r²SCAN+D3(BJ)-ATM+SOC run on ordered Hf0.75Zr0.25S0.5Se1.5 [P1, No. 1], point defect V_Se^0 (site 4 of 4), 36-atom cell, chemical potentials of the pure elements (remark: doubtful: it includes the strain energy of another functional's geometry) finished: formation energy E_f = 3.50 eV
hybrid DFT (HSE06) run on SnZnPdIr [I-4m2, No. 119] finished: DOS near E_F (about ±0.2 eV) = 0.247 states/eV per atom, average v_F = 9.673 10⁵ m/s
PET-OMat-S (machine-learned potential) run on Cu2Ni3Ru [P3m1, No. 156], (11-20) face, slab thickness = 6.3 Å finished: γ_surf = 2.15 J m-2
DFT (r2SCAN) run on Sn5Ge4Si3 [P3m1, No. 156], point defect Ga_Ge (next to 1 Ge and 3 Sn), site fraction 1/12 finished: unit cell dimension a = 4.203 Å, cell parameter along the c axis = 21.07 Å, average bond length at the dopant site (4 nearest neighbors) = 2.554 Å, relative change in volume per atom = -0.483 %
M08-SO run on Li7VN4 (lithium nitridovanadate) [P4_2/nmc, No. 137], point defect N_Li^0 (next to 4 Li, 4 N and 2 V), supercell of 48 atoms finished: calculated HOMO-LUMO gap = 4.855 eV
BEEF-vdW run on CuO (copper(II) oxide) [P4_2/mmc, No. 131], point defect Au_Cu, site fraction 1/16 finished: DOS near E_F (about ±0.4 eV) = 0.566 states/eV per atom
r²SCAN+SOC run on Mo11HfGe4 [C2, No. 5], middle pair finished: DOS near E_F (about ±0.4 eV) = 0.462 states/eV per atom
MACE-MPA-0 (machine-learned potential) run on cubic magnesium peroxide, point defect Pd_Mg, site fraction 1/16 finished: substitution energy = 4.33 eV